Computed values

compound, space group, system, method, remark, result
(10-10)-oriented MnScGe surface, P-62m, 11.3-Å-thick slab, r2SCAN, -, magnetic moment per atom 1.26 μ_B/atom
Ga7MgBa2, P-4m2, "Sn on the Mg site (Sn_Mg), 1 out of 4", HSE06, -, substitutional energy -0.11 eV
CoLuH3, Cmcm, -, PBEsol+DMFT, -, theoretical energy band gap 0.00 eV
(110)-oriented ordered Hf0.8Zr0.2Co surface, P4/mmm, 8.8-Å-thick slab, r2SCAN+rVV10, -, theoretical energy band gap 0.00 eV
Ni4PtCo4, I4/mmm, -, r2SCAN, -, cell length a 7.520 angstrom; c lattice constant 3.566 angstrom
HfTiAu2, C2/m, -, HISS, -, V/N 18.3 Å^3/atom
Hf3Si, I4/mmm, "(100) surface, 8.2 Å film", PBEsol, -, work function 3.99 eV
ordered Sn0.3125Ge0.125Si0.5625, P1, "neutral Sn-site vacancy (V_Sn) (site 5 of 5), 32 atoms per supercell, pure elements as reference", HSE06, doubtful: it includes the strain energy of another functional's geometry, energy of formation 1.40 eV
Au8Pd, I4/mmm, -, EAM (force field), -, incompressibility 170 GPa
SnMn4Ti, F-43m, -, PBEsol, -, electronic density of states near the Fermi level (within about 0.4 eV) 1.205 states/eV per atom; spin polarization near E_F 30.93 %; largest atomic spin magnetic moment 0.763 μ_B
(001)-oriented Ni2Mo surface, I4/mmm, 16.1-Å-thick slab, PBEsol, -, surface energy σ 2.48 J/m^2
(100)-oriented Au4Pd2Ti surface, C2/m, 4.5-Å-thick slab, HSE06, -, electronic density of states near the Fermi level (within about 0.2 eV) 0.345 states/eV per atom
(110)-oriented SnInAg surface, F-43m, 9.3-Å-thick slab, PBEsol, doubtful, work function 4.26 eV
FeCr4Nb5, P4/mmm, -, r2SCAN+rVV10, -, magnetic moment per atom 0.30 μ_B/atom
(100)-oriented CdBeSe2 surface, Pmn21, 11.7-Å-thick slab, HSE06, -, theoretical energy band gap 2.96 eV
(110)-oriented Ga6ZnCa2 surface, C2/m, 15.1-Å-thick slab, r2SCAN+D3(BJ), -, work function 3.27 eV
ordered In0.375Ga0.625P0.25As0.75, P1, "neutral Cu interstitial defect (Cu_i), 32 atoms per supercell, pure elements as reference", r2SCAN+SOC, doubtful: it includes the strain energy of another functional's geometry, energy of formation 1.88 eV
MoW2Nb, F-43m, -, MACE-MPA-0 (machine-learned potential), -, longitudinal wave speed c_L in a polycrystal 5.928 km/s; isotropic aggregate V_S 2.975 km/s; elastic-constant Debye temperature T_D 390.4 K
(10-10)-oriented PbCa2Br6 surface, P-31m, 12.6-Å-thick slab, r2SCAN, -, EA 2.54 eV
Ta5Ti5Si6, Amm2, "neutral Ti-on-Ta antisite defect (Ti_Ta) (next to 5 Si, 4 Ta and 6 Ti), 32-atom supercell", r2SCAN+SOC, -, electronic density of states near the Fermi level (within about 0.4 eV) 0.679 states/eV per atom
LaAu2, -, "(110) film, about 8 Å thick, with Cu for the outermost Au", HSE06, -, work function 3.20 eV
Zr4AsSe2S3, C2/m, -, LDA, doubtful: it includes the strain energy of another functional's geometry, alloy formation enthalpy from the C2/m parent compounds Zr4AsSe5 and Zr4AsS5 -15.45 meV atom⁻¹
CdSiAs2, P-4m2, "neutral Cd vacancy, 32-atom cell", r2SCAN, -, electronic density of states near the Fermi level (within about 0.4 eV) 0.247 states/eV per atom
Pd6AgYO8, Pm-3, "F on the O site (F_O), 1 out of 16", r2SCAN, -, substitutional energy -0.16 eV
AlCuV, P4/nmm, "Ta on the vanadium site (Ta_V), 1 out of 8", r2SCAN, -, substitutional energy 0.61 eV
HfSbTe4, C2/m, "two-dimensional crystal, 2-layer slab", vdW-DF3-opt2, -, work function 5.44 eV
La2SeF2Cl2, R-3m, "sheet, 1 layer", r2SCAN+D3(BJ), -, formation energy -3.35 eV/atom
TiSn3S8, C2/m, "Bi substituting for Sn (site 1 of 2), 1 in 6", HSE06, -, theoretical gap between the highest occupied and lowest unoccupied levels 0.000 eV
V2Ta4Si5, C2/c, "As on the Si site (As_Si) (next to 3 Si, 5 Ta and 2 V), 1 out of 20", SevenNet-0 (machine-learned potential), -, substitutional energy -0.01 eV
Zr2N2O, I4/mmm, "(101) surface, 7.5 Å film", HSE06, -, IP 5.57 eV
Bi2EuO4Cl, P4/mmm, -, HSE12s, -, largest atomic spin magnetic moment 5.984 μ_B
CrGa2AlO6, R3, "Pt substituting for Cr, 1 in 4", r2SCAN+rVV10, -, net spin magnetisation per cell 10 μ_B; largest atomic spin magnetic moment 2.563 μ_B